Simulation summary

We ran PBE on YHfTaO6 (P312) and found that its total magnetic moment per atom is 0.00 Bohr magnetons per atom.